Computed values

## Cu₂TeI₃Br₃ (P1, triclinic)
vdW-DF2 results
energy of mixing ΔE_mix (reference states: Cu₂TeBr₆ and Cu₂TeI₆, both in space group R3̄): 2.569 meV/atom